Q: What does DFT-r2SCAN give for Hf₂Zr₂FeCoNi₂ (space group Amm2) (2/2 superlattice)?
A: The density is 10.01 g/cm³, the mean distance to the nearest neighbour is 2.636 Å, the lattice constant a is 16.48 Å, the lattice constant b is 3.213 Å, the lattice constant c is 9.673 Å and the mean distance from Co to its 9 nearest neighbours is 2.664 Å.

Task: estimate the MACE-MPA-0 (machine-learned potential) result for Ga₄PN₂Sb (space group I4̄).
Answer: formation energy -0.1 eV/atom

Q: What does DFT-PBEsol give for UCo2Pt2Sn (space group P-4m2) (2 + 2 superlattice) (remark: doubtful)?
A: The formation energy is -0.3 eV/atom.

Task: estimate the DFT-PBEsol result for BaMg₂AuZn (space group I4mm).
Answer: density of states within about 0.4 eV of the Fermi level 0.648 states/eV per atom

Task: estimate the PET-OMat-S (machine-learned potential) result for TiSnO₄ (space group Pca2₁) (2/2 superlattice).
Answer: volume 11 Å³/atom

Q: What does DFT-PBEsol give for AgAuAl₂S₄ (space group P3m1) (2/2 superlattice)?
A: The electron effective mass is 0.43 m_e.

Task: estimate the DFT-PBEsol result for Cr₃Mo₃Ge₂ (space group R32) (1/1 superlattice).
Answer: transverse speed of sound in a polycrystal 3.728 km/s and elastic Debye temperature 522.6 K

Q: What does AM05 give for B19 WIr (space group Pmma)?
A: The formation energy is -0.3 eV/atom.